DFT results

PBEsol run on HfO2: polar orthorhombic HfO2 with 1 C and 1 La added, and 1 Hf and 2 O removed, in charge state +1, structure 9945d5 finished: E − E_initial = -0.31 eV
PBEsol run on Si: silicon with 2 Si and 1 Sn added, structure 813269 finished: E − E_initial = 1.27 eV